DFT results

Calculations on tetragonal rubidium tetrabromopalladate (space group I4/mmm, tetragonal) with DSH yield a calculated VBM–CBM gap of 4.8 eV.
With GFN1-xTB (tight binding), we obtain for tetragonal Ga4P2AsSb (space group P-42m, tetragonal) a B_0 of 63 GPa.
With r²SCAN-L, we obtain for tetragonal SnMg2SiN4 (space group I-42m, tetragonal) (P = 10 GPa) a V/N of 11 A^3/atom.
With PET-OMAD-S (machine-learned potential), we obtain for cubic Ag5Sr (space group F-43m, cubic) a formation energy of -0.1 eV/atom.